PBE0-D3(BJ)//ωB97X-D3(BJ) predicts that the dissociative attachment of a free electron to CoCl₂Br (gas phase, products CoCl₂⁻ and Br) (remark: not checked against measurements) has a thermochemical threshold E_th(0 K) of -1.00 eV.

B2GP-PLYP-D3(BJ)//ωB97X-D3(BJ) gives the gas-phase dissociative ionization e⁻ + HfCl(OMe)3 → HfCl(OMe)2 + OCH3⁺ (rearranged) + 2 e⁻ (remark: not checked against measurements) a thermochemical threshold E_th(0 K) of 12.41 eV.

ωB97M-V//ωB97X-D3(BJ) gives the gas-phase dissociative electron attachment e⁻ + AlMe2(NEtMe) → AlMe2 + NEtMe⁻ (remark: not checked against measurements) a thermochemical threshold E_th(0 K) of 3.55 eV.

B2GP-PLYP-D3(BJ)//ωB97X-D3(BJ) gives the gas-phase dissociative electron attachment e⁻ + GeHMe → GeMe⁻ + H (remark: not checked against measurements) a thermochemical threshold E_th(0 K) of 2.07 eV.

PBE0-D3(BJ)//ωB97X-D3(BJ) gives the gas-phase dissociative electron attachment e⁻ + OsMe → Os⁻ + CH3 (remark: not checked against measurements) a thermochemical threshold E_th(0 K) of 1.59 eV.

ωB97M-V//ωB97X-D3(BJ) gives the gas-phase dissociative ionization e⁻ + SiMe3(NCO) → SiMe3 + NCO⁺ + 2 e⁻ (remark: not checked against measurements) a thermochemical threshold E_th(0 K) of 17.09 eV.

PBE0-D3(BJ)//ωB97X-D3(BJ) gives the appearance of I⁺ from gaseous SiFClI under electron impact (co-products: SiFCl + 2 e⁻) (remark: not checked against measurements) a thermochemical threshold E_th(0 K) of 11.88 eV.

ωB97M-V//ωB97X-D3(BJ) predicts that the gas-phase dissociative electron attachment e⁻ + GeMe2 → GeMe⁻ + CH3 (remark: not checked against measurements; a structure keeps a stray imaginary mode) has a thermochemical threshold E_th(0 K) of 2.02 eV.

r2SCAN-D4//ωB97X-D3(BJ) predicts that the gas-phase ion-pair formation e⁻ + SiMe3(OiPr) → SiMe2(OiPr)⁺ + CH3⁻ + e⁻ (remark: not checked against measurements) has a thermochemical threshold E_th(0 K) of 9.69 eV.

ωB97M-V//ωB97X-D3(BJ) predicts that the gas-phase dissociative electron attachment e⁻ + AuCl(PMe3) → Au(PMe3) + Cl⁻ (remark: not checked against measurements) has a thermochemical threshold E_th(0 K) of 1.13 eV.

CCSD(T)//ωB97X-D3(BJ) gives the gas-phase dissociative electron attachment e⁻ + BMe2(SMe) → BMe(SMe) + CH3⁻ (remark: not checked against measurements) a thermochemical threshold E_th(0 K) of 4.25 eV.

ωB97M-V//ωB97X-D3(BJ) gives electron-attachment-induced NH₃ loss from gas-phase TiF₂(NH₃) giving TiF₂⁻ (remark: not checked against measurements) a thermochemical threshold E_th(0 K) of 0.13 eV.

PBE0-D3(BJ)//ωB97X-D3(BJ) gives the gas-phase dissociative ionization e⁻ + SiF2(SMe) → SiF(SMe) + F⁺ + 2 e⁻ (remark: not checked against measurements) a thermochemical threshold E_th(0 K) of 22.05 eV.

B2GP-PLYP-D3(BJ)//ωB97X-D3(BJ) gives the dissociative attachment of a free electron to GaCl₃(AsH₃) (gas phase, products GaCl₂(AsH₃)⁻ and Cl) (remark: not checked against measurements) a thermochemical threshold E_th(0 K) of 1.52 eV.

ωB97M-V//ωB97X-D3(BJ) gives the gas-phase dissociative electron attachment e⁻ + ReO3(OH) → ReO3 + OH⁻ (remark: not checked against measurements) a thermochemical threshold E_th(0 K) of 2.80 eV.

B2GP-PLYP-D3(BJ)//ωB97X-D3(BJ) predicts that the gas-phase dissociative ionization e⁻ + phenol → Ph + OH⁺ + 2 e⁻ (remark: this method's mean absolute error is over its lab check's limit) has a thermochemical threshold E_th(0 K) of 17.64 eV.